According to DFT-PBEsol, a (112̄0)-oriented surface of Al₂CS (R3m, no. 160) (film 5.1 angstroms in thickness) has a mean nearest-neighbour (NN) spacing of 1.905 Å, a film thickness (nucleus to nucleus) of 3.546 Å and a shortest interatomic distance of 1.483 Å.